a 3-layer stack of InSe in AbbA CaaC AbbA stacking (sites lettered from the bottom, anions in capitals) was studied in HSE06 on r2SCAN+rVV10 geometries (remark: not checked against measurements), where its theoretical energy gap equals 1.63 eV.
antipolar orthorhombic (Pbca) Hf0.5Zr0.5O2 with Al on 6.25% of the cation sites and compensating vacancies on 1.56% of the O sites (clamped to the polar phase's (001) plane at -3% biaxial strain, in its own lowest orientation, one quasi-random Hf15Zr15Al2O63 cell) was studied in r2SCAN meta-GGA (remark: not checked against measurements), where its theoretical energy gap (counting any defect levels) equals 4.18 eV.
Within HSE06 on r2SCAN+rVV10 geometries, vacancy-compensated Si-doped zinc-blende Al0.75Sc0.25N (Si on 18.8% and vacancies on 6.25% of cation sites) (stress-free, one quasi-random Al24Sc12Si9N48 cell) (remark: this method missed its lab check) is found to have a theoretical energy gap (counting any defect levels) of 3.06 eV.
Within HSE06 on r2SCAN+rVV10 geometries, the AbBcA BaCcB structure of bilayer α-In2Se3 with octahedral sides in and tetrahedral sides out (under a vertical pressure of 0.5 GPa, sites lettered from the bottom, anions in capitals) (remark: not checked against measurements; a layer's own planes slip at some shifts, so it may keep its form only by symmetry) is found to have a theoretical energy gap of 1.36 eV.
layered hexagonal GaN doped with 8.33 cat% Nd, held flat (stress-free, one quasi-random Ga44Nd4N48 cell) was studied in r2SCAN+rVV10 (remark: the same calculation in HSE06 missed its lab check; 4f levels left out), where its theoretical energy gap (counting any defect levels) equals 1.68 eV.
α-PbO2-type TiO2 with 1 La for Ti and 1 V for Ti in 8 formula units (lowest arrangement found, stress-free, space group P1) was studied in HSE06 on r2SCAN+rVV10 geometries (remark: not checked against measurements; the α-PbO2-type cell is partly reconstructed; the α-PbO2-type cell's phonons weren't tested), where its theoretical energy gap equals 3.71 eV.
Within HSE06 on r2SCAN+rVV10 geometries, Pca2₁ HfO2 with Lu on 3.12% and Nb on 3.12% of the cation sites (stress-free, one quasi-random Hf30LuNbO64 cell, lowest unconstrained path found for polarization reversal in 32 formula units) is found to have a theoretical energy gap (at the transition state) of 4.73 eV.
monolayer GeS in the SnS structure (at +2% biaxial strain, relaxed from a polar start) was studied in r2SCAN+rVV10 (remark: not checked against measurements), where its theoretical energy gap equals 2.09 eV.
Within HSE06 on r2SCAN+rVV10 geometries, monoclinic (P21/c) Hf0.5Zr0.5O2 (clamped to the polar phase's (111) plane at +3% biaxial strain, in its own lowest orientation, one quasi-random Hf16Zr16O64 cell) (remark: not checked against measurements) is found to have a theoretical energy gap of 5.64 eV.
Within HSE06 on r2SCAN+rVV10 geometries, t-ZrO2:Ga (P42/nmc) with 12.5% Ga on the cation sublattice and 3.12% charge-compensating V_O on the O sublattice (clamped to the polar phase's (001) plane at -2% biaxial strain, in its own lowest orientation, one quasi-random Zr28Ga4O62 cell) (remark: not checked against measurements; the tetragonal cell is distorted, and is tetragonal only on average) is found to have a theoretical energy gap (counting any defect levels) of 5.35 eV.
antipolar orthorhombic (Pbca) HfO2 with Si on 6.25% of the cation sites (clamped to the polar phase's (001) plane at +1% biaxial strain, in its own lowest orientation, one quasi-random Hf30Si2O64 cell) was studied in HSE06 on r2SCAN+rVV10 geometries (remark: not checked against measurements), where its theoretical energy gap (counting any defect levels) equals 5.52 eV.
wurtzite GaN with Sc on 41.7% of the cation sites, with the dopants confined to every second basal plane (stress-free, Ga28Sc20N48 cell, uniform polarization reversal through the layered hexagonal structure) was studied in HSE06 on r2SCAN+rVV10 geometries, where its theoretical energy gap (at the transition state) equals 1.84 eV.
layered hexagonal (held flat) AlN with Gd on 25% of the cation sites (stress-free, one quasi-random Al36Gd12N48 cell) was studied in HSE06 on r2SCAN+rVV10 geometries (remark: this method missed its lab check; 4f levels left out), where its theoretical energy gap (counting any defect levels) equals 2.39 eV.
Within HSE06 on r2SCAN+rVV10 geometries, polar orthorhombic (Pca21) ZrO2 with Lu on 12.5% of the cation sites and Ta on 12.5% of the cation sites (stress-free, one quasi-random Zr24Lu4Ta4O64 cell, uniform polarization reversal through the tetragonal structure) is found to have a theoretical energy gap (at the transition state) of 5.31 eV.
Within HSE06 on r2SCAN+rVV10 geometries, wz-AlN:Mg,Hf with 8.33% Mg and 8.33% Hf as percentages of all cation sites ((0001) film at 0% biaxial strain, one quasi-random Al40Mg4Hf4N48 cell) (remark: this method missed its lab check) is found to have a theoretical energy gap (counting any defect levels) of 3.95 eV.
monoclinic P21/c Hf0.5Zr0.5O2 with 12.5% cation-site Sc doping and 3.12% of O sites vacant for charge compensation (clamped to the polar phase's (001) plane at -2% biaxial strain, in its own lowest orientation, one quasi-random Hf14Zr14Sc4O62 cell) was studied in HSE06 on r2SCAN+rVV10 geometries (remark: not checked against measurements), where its theoretical energy gap (counting any defect levels) equals 5.10 eV.
AlN (wurtzite), Zr content 18.8% of cation sites, compensating cation vacancies 6.25% of cation sites (stress-free, one quasi-random Al36Zr9N48 cell, lowest unconstrained path found for polarization reversal in 48 formula units) was studied in HSE06 on r2SCAN+rVV10 geometries, where its theoretical energy gap (at the transition state) equals 3.86 eV.
Within HSE06 on r2SCAN+rVV10 geometries, Hf0.5Zr0.5O2 + 37.5 at.% Ti (cation basis), orthorhombic Pbca, antipolar (stress-free, one quasi-random Ti12Hf10Zr10O64 cell) (remark: not checked against measurements) is found to have a theoretical energy gap (counting any defect levels) of 4.12 eV.
Within HSE06 hybrid DFT, tetragonal (P42/nmc) HfO2 with Lu on 6.25% of the cation sites and Nb on 6.25% of the cation sites (stress-free, one quasi-random Hf28Lu2Nb2O64 cell) (remark: not checked against measurements; the tetragonal cell is distorted, and is tetragonal only on average) is found to have a theoretical energy gap (counting any defect levels) of 5.05 eV.
Within HSE06 on r2SCAN+rVV10 geometries, Hf0.5Zr0.5O2 (polar orthorhombic Pca2₁) doped with Mg on 3.12% of the cation sublattice and charge-balanced by vacancies on 1.56% of O sites (stress-free, one quasi-random Zr16Hf15MgO63 cell, uniform polarization reversal with oxygen crossing the cation planes, through Pbcm) is found to have a theoretical energy gap (at the transition state) of 5.02 eV.
Within r2SCAN+rVV10, the 180° ferroelectric domain wall parallel to (100) in the polar orthorhombic (Pca2_1) phase of Hf0.5Zr0.5O2 (with the tetragonal pattern kept and the polar layers shifted by half a cell, cations ordered in planes that alternate along c) (remark: not checked against measurements) is found to have a theoretical energy gap (of a single domain, on the supercell's k-mesh) of 4.51 eV, a theoretical energy gap (with the walls, on the supercell's k-mesh) of 4.49 eV, a valence band edge relative to the single-domain value of 0.00 eV and a ΔEc relative to a single domain of -0.02 eV.
wurtzite GaN alloyed with Be at 4.17% of the metal sites and O at 4.17% of the non-metal sites (stress-free, one quasi-random Ga46Be2N46O2 cell, uniform polarization reversal through the layered hexagonal structure) was studied in HSE06 on r2SCAN+rVV10 geometries, where its theoretical energy gap (at the transition state) equals 2.74 eV.
Within r2SCAN+rVV10, tetragonal (P42/nmc) Hf0.5Zr0.5O2 with Ce on 25% of the cation sites (stress-free, one quasi-random Hf12Zr12Ce8O64 cell) (remark: not checked against measurements) is found to have a theoretical energy gap (counting any defect levels) of 2.35 eV.
Within DFT-LDA, HfO2 with the monoclinic P21/c structure and dual cation substitution by Mg (6.25%) and Ta (12.5%) (stress-free, one quasi-random Hf26Ta4Mg2O64 cell) (remark: not checked against measurements) is found to have a theoretical energy gap (counting any defect levels) of 3.52 eV.